formula & symmetry & system & theory & lowest ω_opt(Γ) (< 0 if imaginary) [cm-1] & ε∞ (isotropic average) & long-wavelength index of refraction (isotropic average) & birefringence n∥ − n⊥ relative to the optic axis \\
\hline
B6N5P & R3 & -3.6% biaxial strain in the (0001) plane, other dimensions held & PBEsol & 378.7 & 5.690 & 2.385 & 0.092 \\